[r2SCAN] Cu3Ag in P4/nmm: ΔHf = 0.1 eV atom⁻¹
[r2SCAN+rVV10] orthorhombic Ca5Sb2Te2 in Cmce: ΔHf = -1.5 eV atom⁻¹
[r2SCAN] tetragonal YNiRuGa2 in I-4m2: ΔHf = -0.6 eV atom⁻¹
[r2SCAN+U] trigonal TlMnInF6 in P-31c: ΔHf = -2.7 eV atom⁻¹
[r2SCAN] Zr2Ni2AlBi in I-42d: ΔHf = -0.6 eV atom⁻¹
[r2SCAN+rVV10] orthorhombic CsScAmSe5 in Cmcm: ΔHf = -1.5 eV atom⁻¹
[r2SCAN] monoclinic Fr2CuH3 in C2/c: ΔHf = -0.1 eV atom⁻¹
[r2SCAN] rhombohedral La3MgIr8 in R3m: ΔHf = -0.6 eV atom⁻¹
[r2SCAN+rVV10] rhombohedral Ag3Pt3Te8 in R-3m: ΔHf = -0.2 eV atom⁻¹
[r2SCAN+U] cubic Rb2BiPuO6 in Fm-3m: ΔHf = -2.1 eV atom⁻¹
[r2SCAN] K6H2ClF3 in C2/m: ΔHf = -1.9 eV atom⁻¹
[r2SCAN] orthorhombic Sc6Ni5Sn in Cmmm: ΔHf = -0.5 eV atom⁻¹
[r2SCAN+U] monoclinic Na2Tl2CoF6 in C2/m: ΔHf = -2.4 eV atom⁻¹
[r2SCAN] tetragonal Mg4ZrRh5 in P4/mmm: ΔHf = -0.6 eV atom⁻¹
[r2SCAN+U+rVV10] monoclinic potassium hexachlorotungstate(IV) in C2/m: ΔHf = -1.6 eV atom⁻¹ [measured: K2WCl6 (Fm-3m): formation enthalpy = -1380 kJ/mol (single crystal, 298 K)]
[r2SCAN] orthorhombic Sr2AgSi3 in Fddd: ΔHf = -0.5 eV atom⁻¹
[r2SCAN] rhombohedral Sr2Ca(AsO4)2 in R-3m: ΔHf = -2.5 eV atom⁻¹
[r2SCAN+U+rVV10] tetragonal Cs2CuMnI6 in I4/mmm: ΔHf = -1.0 eV atom⁻¹
[r2SCAN+U+rVV10] Ti2IBr3 in Pmn21: ΔHf = -1.3 eV atom⁻¹
[r2SCAN+rVV10] tetragonal TbOI in P4/nmm: ΔHf = -3.1 eV atom⁻¹
[r2SCAN] Y2AuIn in P4/mmm: ΔHf = -0.8 eV atom⁻¹
[r2SCAN] monoclinic Rb2CaPd3F12 in C2/m: ΔHf = -2.3 eV atom⁻¹
[r2SCAN] CaMg2Al9 in R-3m: ΔHf = -0.1 eV atom⁻¹
[r2SCAN] triclinic SrCuZn(PO4)2 in P-1: ΔHf = -2.3 eV atom⁻¹
[r2SCAN] tetragonal ZrGa2Al in I-4m2: ΔHf = -0.5 eV atom⁻¹
[r2SCAN] rhombohedral MgTi3Ir4 in R-3m: ΔHf = -0.9 eV atom⁻¹
[r2SCAN] orthorhombic La5IrAg2 in Pbam: ΔHf = -0.4 eV atom⁻¹
[r2SCAN] Mg3Zn3Ga8 in Immm: ΔHf = -0.1 eV atom⁻¹
[r2SCAN] hexagonal ErHg3 in P63/mmc: ΔHf = -0.4 eV atom⁻¹
[r2SCAN+rVV10] triclinic CsHI6 in P-1: ΔHf = -0.4 eV atom⁻¹
[r2SCAN] NbPd6Cu in P4/mmm: ΔHf = -0.3 eV atom⁻¹
[r2SCAN] orthorhombic YMn2Se4 in Cmcm: ΔHf = -1.3 eV atom⁻¹